Simulation summary

* AgInSn (space group P2/m): r2SCAN+SOC formation energy per atom 0.05 eV/atom
* Ag2HgGeS4 (space group I-42m): PET-OMat-S (machine-learned potential) formation energy per atom -0.22 eV/atom